LaNi2Al in R-3m by DFT (r2SCAN) -> compression modulus 88 GPa
Sc6GeSi2Se3 in C2/m by hybrid DFT (HSE06) -> calculated band-gap energy 0.00 eV
C16H13NO4 in P-1 by r²SCAN+rVV10 -> energy offset between the first and second valence bands 0.05 eV
CuIn2Ga8 in P4/mmm by DFT (r2SCAN) -> L* 93, a* value 2, b* value -1, C* 2
Sr3Ir2Ge4 in C2/m by DFT (r2SCAN) -> unscreened intraband plasma energy 2.78 eV, lowest of the three principal unscreened plasma energies 2.30 eV, energy of the lowest-lying plasmon 13.36 eV, solar absorptivity of the opaque material 53 %, light transmittance τ_v of a 10 nm layer 34 %, width of the energy range where the principal components of Re ε differ in sign 0.00 eV
Sc5Zn2Ga5 in Immm by DFT (r2SCAN) -> mean Sc Bader volume 12.5 Å3, mean Zn Bader volume 18.4 Å3, mean Ga Bader volume 24.2 Å3
Hf3VIr12 in P4/mmm by DFT (r2SCAN) -> interband contribution to ε_2 at 0.5 eV 51, interband contribution to ε_2 at 0.75 eV 32, interband contribution to ε_2 at 1 eV 35, interband contribution to ε_2 at 1.25 eV 40, interband contribution to ε_2 at 1.5 eV 31, interband contribution to ε_2 at 2 eV 35
La2Pd4InGe3 in P-4m2 by DFT (r2SCAN) -> unscreened intraband plasma energy 4.38 eV, lowest of the three principal unscreened plasma energies 3.46 eV, energy of the lowest-lying plasmon 12.83 eV, localized surface plasmon resonance quality factor −ε_1/ε_2 at 633 nm 0.21, solar absorptivity of the opaque material 40 %, light transmittance τ_v of a 10 nm layer 36 %
TaMoSi in P-62m by DFT (r2SCAN) -> compression modulus 244 GPa
BaCl2F8 in I-4 by DFT (r2SCAN) -> energy offset between the first and second valence bands 0.00 eV
ordered Hf1.5Ti0.5CSb in P3m1 by DFT (r2SCAN) -> unscreened intraband plasma energy 4.80 eV, lowest of the three principal unscreened plasma energies 3.58 eV, energy of the lowest-lying plasmon 19.34 eV, localized surface plasmon resonance quality factor −ε_1/ε_2 at 633 nm 0.31, solar absorptivity of the opaque material 43 %, light transmittance τ_v of a 10 nm layer 30 %
LaMgZnIn2 in I-4m2 by DFT (r2SCAN) -> compression modulus 58 GPa
IrPdZn5 in P4/mmm by DFT (r2SCAN) -> interband contribution to ε_2 at 3 eV 9.5, interband contribution to ε_2 at 5 eV 6.4
Ra2BeSb2 in Ibam by r²SCAN+rVV10 -> energy above the ground-state hull 36 meV/atom, atomization energy per atom 3.41 eV per atom, calculated density 6.48 g/cm³, E_form (SOC) -0.844 eV per atom
AgPS2 in R-3 by DFT (r2SCAN) -> volume 21.3 Å^3/atom
Sr2Ag3Au in Cm by DFT (r2SCAN) -> absorption cross section per unit volume of a small sphere in water from 400 to 700 nm 31 μm²/μm³, absorption cross section per unit volume of a small sphere in water from 700 to 1350 nm 7.9 μm²/μm³